According to HSE06 + spin-orbit coupling, free holes in Nb2Bi4O11 (space group P-1, #2) (remark: The holes are so heavy that they may hop rather than move in bands, which the calculation assumes) has a Seebeck coefficient at 900 K (doping 1e+18 per cm³) of 782 μV/K, a Seebeck coefficient at 900 K (doping 1e+19 per cm³) of 583 μV/K, a Seebeck coefficient at 900 K (doping 1e+20 per cm³) of 385 μV/K and a Seebeck coefficient at 900 K (doping 1e+21 per cm³) of 184 μV/K.
At the r2SCAN + spin-orbit coupling level, holes in Cu2HgSiSe4 (space group Pmn21) (remark: The undoped crystal's own electrons and holes change the coefficient by 10 μV/K or more up to 10¹⁹ per cm³ at 600 K and up to 10²⁰ at 900 K, and the second set's often at heavier doping and lower temperature too. Those values, of which some even have their sign reversed, hang on the gap, and on giving electrons and holes the same relaxation time. r2SCAN usually makes a gap too narrow. HSE06 gives these bands a gap of 1.01 eV) shows a Seebeck coefficient at 900 K (doping 1e+18 per cm³) of -139 μV/K, a Seebeck coefficient at 900 K (doping 1e+19 per cm³) of 3 μV/K, a Seebeck coefficient at 900 K (doping 1e+20 per cm³) of 308 μV/K and a Seebeck coefficient at 900 K (doping 1e+21 per cm³) of 158 μV/K.
According to r2SCAN + spin-orbit coupling, free holes in Sc2S3 (space group P-1, #2) has a Seebeck coefficient at 900 K (doping 1e+18 per cm³) of 679 μV/K, a Seebeck coefficient at 900 K (doping 1e+19 per cm³) of 481 μV/K, a Seebeck coefficient at 900 K (doping 1e+20 per cm³) of 288 μV/K and a Seebeck coefficient at 900 K (doping 1e+21 per cm³) of 123 μV/K.
According to HSE06 + spin-orbit coupling, electrons in the conduction band of mullite-type Ga4Bi2O9 has a Seebeck coefficient at 900 K (doping 1e+18 per cm³) of -626 μV/K, a Seebeck coefficient at 900 K (doping 1e+19 per cm³) of -428 μV/K, a Seebeck coefficient at 900 K (doping 1e+20 per cm³) of -239 μV/K and a Seebeck coefficient at 900 K (doping 1e+21 per cm³) of -89 μV/K.
According to r2SCAN + spin-orbit coupling, electrons in the conduction band of C3H4KN7O (space group P21, #4) (remark: The electrons are so heavy that they may hop rather than move in bands, which the calculation assumes) has a Seebeck coefficient at 900 K (doping 1e+18 per cm³) of -796 μV/K, a Seebeck coefficient at 900 K (doping 1e+19 per cm³) of -598 μV/K, a Seebeck coefficient at 900 K (doping 1e+20 per cm³) of -399 μV/K and a Seebeck coefficient at 900 K (doping 1e+21 per cm³) of -199 μV/K.
At the r2SCAN + spin-orbit coupling level, electrons in MgHg4Se5 (space group I-4m2) (remark: The undoped crystal's own electrons and holes change the coefficient by 10 μV/K or more up to 10¹⁸ per cm³ at 300 K, up to 10¹⁸ at 600 K and up to 10¹⁹ at 900 K, and the second set's often at heavier doping and lower temperature too. Those values hang on the gap, and on giving electrons and holes the same relaxation time. r2SCAN can close a real gap. HSE06 gives these bands a gap of 0.32 eV) shows a Seebeck coefficient at 900 K (doping 1e+18 per cm³) of -76 μV/K and a Seebeck coefficient at 900 K (doping 1e+19 per cm³) of -88 μV/K.
At the HSE06 + spin-orbit coupling level, electrons in SrAs2O6 (space group P-31m) shows a Seebeck coefficient at 900 K (doping 1e+18 per cm³) of -538 μV/K, a Seebeck coefficient at 900 K (doping 1e+19 per cm³) of -342 μV/K and a Seebeck coefficient at 900 K (doping 1e+20 per cm³) of -160 μV/K.
According to r2SCAN + spin-orbit coupling, electrons in the conduction band of C6H12MgO14P2 (space group P-1, #2) has a Seebeck coefficient at 900 K (doping 1e+18 per cm³) of -742 μV/K, a Seebeck coefficient at 900 K (doping 1e+19 per cm³) of -543 μV/K, a Seebeck coefficient at 900 K (doping 1e+20 per cm³) of -344 μV/K and a Seebeck coefficient at 900 K (doping 1e+21 per cm³) of -138 μV/K.
At the r2SCAN + spin-orbit coupling level, electrons in the conduction band of calcite-type InBO3 (space group R-3c, #167) shows a Seebeck coefficient at 900 K (doping 1e+18 per cm³) of -537 μV/K, a Seebeck coefficient at 900 K (doping 1e+19 per cm³) of -340 μV/K and a Seebeck coefficient at 900 K (doping 1e+20 per cm³) of -158 μV/K.
At the HSE06 + spin-orbit coupling level, free holes in MoW2Te4Se2 (space group P3m1, #156) shows a Seebeck coefficient at 900 K (doping 1e+18 per cm³) of -98 μV/K, a Seebeck coefficient at 900 K (doping 1e+19 per cm³) of 106 μV/K, a Seebeck coefficient at 900 K (doping 1e+20 per cm³) of 141 μV/K and a Seebeck coefficient at 900 K (doping 1e+21 per cm³) of 91 μV/K.
At the r2SCAN + spin-orbit coupling level, electrons in the conduction band of rhombohedral SnTe (remark: The undoped crystal's own electrons and holes change the coefficient by 10 μV/K or more up to 10¹⁸ per cm³ at 300 K, up to 10¹⁹ at 600 K and up to 10²⁰ at 900 K, and the second set's often at heavier doping and lower temperature too. Those values, of which some even have their sign reversed, hang on the gap, and on giving electrons and holes the same relaxation time. r2SCAN usually makes a gap too narrow. HSE06 gives these bands a gap of 0.23 eV) shows a Seebeck coefficient at 900 K (doping 1e+19 per cm³) of -21 μV/K, a Seebeck coefficient at 900 K (doping 1e+20 per cm³) of -237 μV/K and a Seebeck coefficient at 900 K (doping 1e+21 per cm³) of -163 μV/K.
At the HSE06 + spin-orbit coupling level, electrons in CaAl2O4 (space group P21/m) shows a Seebeck coefficient at 900 K (doping 1e+18 per cm³) of -742 μV/K, a Seebeck coefficient at 900 K (doping 1e+19 per cm³) of -544 μV/K, a Seebeck coefficient at 900 K (doping 1e+20 per cm³) of -348 μV/K and a Seebeck coefficient at 900 K (doping 1e+21 per cm³) of -161 μV/K.